Computed values

Q: What does r²SCAN give for Au5AlSn in C2/c, no. 15?
A: The n(Sn 5p) per atom summed over filled states is 2.6 and the Sn 5p-band center vs. EF (occupied states) is -4.00 eV.

Task: estimate the r²SCAN result for Cs2PaF7 in C2/c, no. 15.
Answer: n(F 2p) per atom summed over filled states 5.5 and F 2p-band center vs. VBM (occupied states) -1.31 eV

Q: What does r²SCAN give for Gd5Sn3O in I4/mcm, no. 140?
A: The n(Sn 5p) per atom summed over filled states is 3.1, the Sn 5p-band center vs. EF (occupied states) is -2.00 eV, the n(O 2p) per atom summed over filled states is 4.8 and the O 2p-band center vs. EF (occupied states) is -5.56 eV.

Q: What does r2SCAN+rVV10 give for GdCl4 in C2/m, no. 12?
A: The n(Gd 5d) per atom summed over filled states is 1.6, the n(Gd 4f) per atom summed over filled states is 7.1, the Gd 4f-band center vs. VBM (occupied states) is -3.94 eV, the n(Cl 3p) per atom summed over filled states is 5.3 and the Cl 3p-band center vs. VBM (occupied states) is -2.13 eV.

Task: estimate the r²SCAN result for Ba2Pd3Ga5 in Ibam.
Answer: n(Ga 4p) per atom summed over filled states 2.2 and Ga 4p-band center vs. EF (occupied states) -2.69 eV

Q: What does r²SCAN give for Ra2CeO4 in Pbam?
A: The n(Ce 5d) per atom summed over filled states is 1.5, the Ce 5d-band center vs. VBM (occupied states) is -1.77 eV, the n(Ce 4f) per atom summed over filled states is 0.9, the Ce 4f-band center vs. VBM (occupied states) is -0.62 eV, the n(O 2p) per atom summed over filled states is 5.0 and the O 2p-band center vs. VBM (occupied states) is -1.10 eV.

Q: What does r2SCAN+U give for Ge2VO6 in P2_1/c, no. 14?
A: The n(O 2p) per atom summed over filled states is 5.0 and the O 2p-band center vs. VBM (occupied states) is -3.94 eV.

Task: estimate the r2SCAN+rVV10 result for CeSe2Cl2 in C2/m, no. 12.
Answer: n(Ce 5d) per atom summed over filled states 2.0, n(Ce 4f) per atom summed over filled states 1.0, Ce 4f-band center vs. VBM (occupied states) -1.20 eV, n(Se 4p) per atom summed over filled states 4.1, Se 4p-band center vs. VBM (occupied states) -2.49 eV and n(Cl 3p) per atom summed over filled states 5.3

Q: What does r²SCAN give for Au14ZnIn in P4/mmm?
A: The n(In 5p) per atom summed over filled states is 2.6 and the In 5p-band center vs. EF (occupied states) is -4.46 eV.

Task: estimate the r2SCAN+rVV10 result for La2Y2CBi2 in I4/mmm, no. 139.
Answer: n(Bi 6s) per atom summed over filled states 1.6, Bi 6s-band center vs. EF (occupied states) -11.34 eV, n(Bi 6p) per atom summed over filled states 3.7 and Bi 6p-band center vs. EF (occupied states) -2.90 eV

Task: estimate the r²SCAN result for Sc4SnC2As in P-6m2, no. 187.
Answer: n(Sc 3d) per atom summed over filled states 1.7, n(Sn 5s) per atom summed over filled states 1.6, Sn 5s-band center vs. EF (occupied states) -7.04 eV, n(Sn 5p) per atom summed over filled states 2.9, Sn 5p-band center vs. EF (occupied states) -2.31 eV and n(C 2p) per atom summed over filled states 3.5

Task: estimate the r²SCAN result for Ag3ScF7 in Cm, no. 8.
Answer: n(Ag 4d) per atom summed over filled states 9.7, Ag 4d-band center vs. EF (occupied states) -1.61 eV, n(Sc 3d) per atom summed over filled states 1.0, Sc 3d-band center vs. EF (occupied states) -4.55 eV, n(F 2p) per atom summed over filled states 5.6 and F 2p-band center vs. EF (occupied states) -3.98 eV